Calculated properties

Within VASP (PBE), the silicon (111) surface strained by −1.2% with fluorine on two-thirds of its sites and nitrogen on the rest is found to have a ΔE_graft of -0.233 eV per site, an IP of 5.83 eV and a vacuum level relative to the conduction band minimum of 5.37 eV.